Computed values

formula; space group; system; functional; remark; Huang-Rhys parameter for charge state +3, from the relaxed geometry of charge state +4
quartz (silica); P3₂21, trigonal; silicon self-interstitial (Siᵢ), total magnetic moment 0 μB for q = +4 and 1 μB for q = +3, metastable configuration at q = +3; DFT-r2SCAN; "one charge is never the lowest (negative U); an unsure charge correction; one vibration describes it poorly; from an extrapolated curve; such values missed their lab check"; 120